Al2Ir (Cmcm), (001) surface, 12.4 Å thick film
functional: PBEsol
workfunction: 4.27 eV

Ti2WNi (P4/mmm), (110) surface, 8.8 Å film
functional: PBEsol
workfunction: 4.48 eV

V9Ir (C2/m), (010) surface, 8.4 Å film
functional: PBEsol
workfunction: 4.82 eV

Ba2VS4 (I4/mmm), (001) surface, 15.6 Å film
functional: r2SCAN
workfunction: 4.02 eV

PtPd2Al (I4/mcm), (101) surface, 8.9 Å film
functional: r²SCAN+SOC
workfunction: 4.91 eV

ThCr2Si2-type Co2LaP2, (101) surface, 10.6 Å thick film
functional: PBEsol
workfunction: 4.50 eV

InPt2Sc (P4/mmm), (110) surface, 17.0 Å thick film
functional: LDA
workfunction: 4.28 eV

In3AgAu2Ca3 (P-62m), (10-10) surface, 13.7 Å thick film
functional: WC
workfunction: 2.61 eV

AgPt2Ru3 (Cm), (010) surface, 8.1 Å thick film
functional: r2SCAN
workfunction: 4.62 eV

ZnZr4Hf (P4/mmm), (101) surface, 12.2 Å thick film
functional: SOGGA
workfunction: 3.39 eV

Pd2IrMg6 (P-3m1), (0001) surface, 8.5 Å thick film
functional: r²SCAN+SOC
workfunction: 3.04 eV

Al3Co2Fe (P4/mmm), (101) surface, 10.7 Å thick film
functional: PBEsol
workfunction: 4.27 eV

Y2SiSe (R-3m), (11-20) surface, 8.1 Å film
functional: mBEEF
workfunction: 3.83 eV

layered perovskite Sr2RuO4 (I4/mmm), (100) surface, 3.8 Å film
functional: PBEsol
workfunction: 2.89 eV

Pd3Ge (Pnma), (010) surface, 7.8 Å film
functional: HSE06
workfunction: 4.33 eV

SnAgSb (F-43m), (110) surface, 11.9 Å thick film
functional: PBEsol
workfunction: 4.37 eV

SnCo2Zr2 (P4/mbm), (100) surface, 7.1 Å thick film
functional: HSE06
workfunction: 3.44 eV

Sr3AgIn, (001) film, about 11 Å thick ({110} on the underlying tetragonal axes), with Sn for the outermost In
functional: HSE06
workfunction: 3.00 eV

CuAu2Ta (P4/mmm), (110) surface, 8.2 Å thick film
functional: HSE06
workfunction: 4.56 eV

AlOsMoLi (F-43m), (110) surface, 10.6 Å thick film
functional: HSE06
workfunction: 4.11 eV

Fe4Rh5Zn (P4/mmm), (110) surface, 8.4 Å film
functional: r2SCAN
workfunction: 4.78 eV

CuNi3Fe2 (P4/mmm), (110) surface, 10.5 Å thick film
functional: r²SCAN+rVV10
workfunction: 4.68 eV

VPd3Cu2, (101) film, about 13 Å thick ({301} on the underlying tetragonal axes)
functional: mBEEF
workfunction: 4.51 eV

BaInP, (100) film, about 8 Å thick (on the ordered crystal's own axes), with Ca for the outermost Ba
functional: WC
workfunction: 3.67 eV